DFT (r2SCAN) run on SrMgNiPdSi2 in P2/m, 1 + 1 superlattice finished: mean nearest-neighbour (NN) distance of nickel for a coordination number of 7 = 2.489 Å, mean nearest-neighbour (NN) distance of palladium for a coordination number of 7 = 2.604 Å